First-principles data

H at the N position (H_N) in GaN2Ti7 (#225) (1 out of 8) was studied in r²SCAN (remark: doubtful: the average over energy may be far from the value at the Fermi level itself, and can even change the other way), where its density of electronic states g(E) within roughly 0.4 eV on either side of the Fermi level equals 0.829 states/eV per atom.
the CuZn6Zr2 (0001) surface (#164) (11.0-Å-thick slab) was studied in r2SCAN+SOC, where its density of electronic states g(E) within roughly 0.2 eV on either side of the Fermi level equals 0.807 states/eV per atom.
A two-dimensional (2D) nanosheet of F2O6P2Zr was studied in r²SCAN, where its electron affinity χ equals 3.44 eV.
Cu3Ni4Zn (#139) was studied in HSE (remark: doubtful), where its density of electronic states g(E) within roughly 0.2 eV on either side of the Fermi level equals 0.291 states/eV per atom.
Within r2SCAN+D3(BJ), S3Sc8Se6Te3 (#10) is found to have a calculated band gap of 0.83 eV.
Ti at the vanadium position (Ti_V) (site 2 of 2) in InO8V2Y (#119) (1 out of 8) was studied in r²SCAN, where its a equals 7.004 Å, its lattice parameter c equals 6.305 Å, its mean distance between the dopant and its 4 nearest neighbours equals 1.803 Å and its lattice volume change on a per-atom basis equals 0.947 %.
Within SevenNet-l3i5 (machine-learned potential), a neutral O interstitial in zinc-blende InP (F-43m) (32-atom cell, In-rich) is found to have a formation enthalpy of -0.95 eV.
A two-dimensional (2D) nanosheet of BrCoSe (#12) (4 ML) was studied in DFT-LDA, where its electron affinity χ equals 4.85 eV.
SrAuAg2 (R3m) was studied in r²SCAN, where its density of electronic states g(E) within roughly 0.2 eV on either side of the Fermi level equals 0.310 states/eV per atom and its mean carrier speed at the Fermi energy equals 8.240 10⁵ m/s.
Within HSE, the (110) surface of SrCaO2 (P4/mmm) (22.3 Å film) is found to have an ionization potential (IP) of 4.47 eV.
Within GGA-PBEsol, Hf4AuZnN2 (P-6m2) is found to have a cell volume per atom of 15.4 Å3/atom.
Within HISS, the F4MgPd (010) surface (#65) (10.0-Å-thick slab) (remark: doubtful: it includes the strain energy of another functional's geometry) is found to have a surface energy per unit area of 0.55 J m⁻².
Zr at the vanadium position (Zr_V) (site 1 of 3) in S8V5 (#12) (1 out of 10) was studied in MACE-MPA-0 (machine-learned potential), where its substitutional energy equals -1.32 eV.
A neutral Cu vacancy defect (Vac_Cu) in CuNi3SbSn2 (#8) (35-atom supercell) was studied in HSE, where its density of electronic states g(E) within roughly 0.4 eV on either side of the Fermi level equals 0.322 states/eV per atom.
A neutral Zn vacancy defect (Vac_Zn) (site 1 of 3) in CdMg2S6Zn3 (#8) (48-atom supercell) was studied in r²SCAN (remark: doubtful: the moment doesn't fit the electron count, so bands are partly filled on this k-mesh), where its total spin magnetic moment of the cell equals 1.749 Bohr magnetons and its highest spin moment of any atom equals 0.264 Bohr magnetons.
As at the Ni position (As_Ni) in L10 NiPt (#123) (dopant: As, 6.25%) was studied in GGA-PBEsol, where its a equals 2.700 Å, its lattice parameter c equals 3.557 Å, its mean distance between the dopant and its 12 nearest neighbours equals 2.672 Å and its lattice volume change on a per-atom basis equals 0.996 %.
Within DFT-LDA, the BaBrHO (010) surface (#62) (4.3-Å-thick slab) is found to have an ionization potential (IP) of 6.59 eV.
Within GGA-PBEsol, Sc4RuCu2Ga (R-3m) is found to have an enthalpy of formation of -0.48 eV/atom.
YIrO5 (C2/c) was studied in MS-B86bl, where its density of electronic states g(E) within roughly 0.4 eV on either side of the Fermi level equals 0.606 states/eV per atom.
Fe at the Mn position (Fe_Mn) in BaMnO4Sr (#107) (1 out of 4) was studied in r2SCAN+rVV10, where its total spin magnetic moment of the cell equals 1 Bohr magnetons and its highest spin moment of any atom equals 3.224 Bohr magnetons.
Within r²SCAN, Ni at the Cu position (Ni_Cu) in CuKS (#62) (1 out of 8) is found to have a substitutional energy of 0.60 eV.
The (110) surface of Bi2Ti2O7 (C2/m) (16.7 Å film) was studied in vdW-DF3-opt2 (remark: doubtful: it includes the strain energy of another functional's geometry), where its surface energy per unit area equals 0.68 J m⁻².
Within DFT-LDA, the F8NiY2 (110) surface (#12) (11.0-Å-thick slab) is found to have an ionization potential (IP) of 5.80 eV.
Bi3O2Sr7 (#139) was studied in r²SCAN, where its a equals 5.033 Å and its lattice parameter c equals 28.77 Å.